LiLa2HO3 [Immm, no. 71] by r²SCAN => shear modulus G 79.6 GPa, Young's modulus (Y) 199 GPa, lateral contraction ratio ν 0.25, theoretical density 6.38 g/cm3, modulus of hydrostatic compression 132 GPa, elastic anisotropy index Aᵁ 0.17; vs lab value: density = 6.4 g/cm³ (orthorhombic, approximate value)
CoWO3F2 [Cmcm] by r2SCAN+U => band gap pressure coefficient -21.8 meV/GPa, calculated band gap volume deformation potential 2.24 eV, calculated logarithmic volume derivative of the minimum direct bandgap 2.28 eV, log-log slope of magnetic moment versus volume 0.03, modulus of hydrostatic compression 103 GPa
Ba3Pt2Ga4 [C2/m] by r²SCAN => imaginary dielectric function ε2 (interband only) at 3 eV 8.0, imaginary dielectric function ε2 (interband only) at 5 eV 4.8
InCrAsO6 [P4_2nm, no. 102] by r2SCAN+U shifted to the HSE06 gap => calculated absorption onset energy minus bandgap 0.03 eV, photon energy at which the direct absorption coefficient reaches 10 μm⁻¹ 1.98 eV, direct-transition absorption coefficient α(589 nm) 25 per μm, ideal solar conversion efficiency of a 0.5 micron thick PV cell without phonon-assisted absorption 27.7 %
Ca2VO3 [P-3m1] by r2SCAN+U => net spin moment 0.00 Bohr magnetons per atom
C7H7ClCuNO2 [P21/c] by r2SCAN+rVV10 => shear modulus G 7.9 GPa, Young's modulus (Y) 20.8 GPa, lateral contraction ratio ν 0.32, theoretical density 2.09 g/cm3, modulus of hydrostatic compression 16.8 GPa, elastic anisotropy index Aᵁ 5.4
ScMoB3 [Cmcm, no. 63] by r²SCAN => B0 250 GPa
sulfur (S) [Fddd, no. 70] by HSE06 => calculated smallest direct band-gap energy Eg,dir 2.62 eV, calculated band gap with SOC 2.58 eV; vs lab value: S (native sulfur, Fddd): band gap = 2.6 eV (approximate)